Computed values

According to PBEsol, the band of the rock of CH3 bonded to C (mixed with the rock of CH2 bonded to C and O; the highest in wavenumber of 3 such; one mode per cell) at the reacting site after the step O-H* + SiMe3(OEt) → O-SiMe2(OEt)* + CH4 on α-cristobalite SiO2(101) slab bearing 4.9 single silanols (≡Si-OH) per square nanometer of surface (lateral cell size 1.6 nm²) (remark: not checked against measurements; the product may have lower forms; rough, from few k-points) has an infrared intensity (per cell, summed over both in-plane directions) of 7.3 km/mol.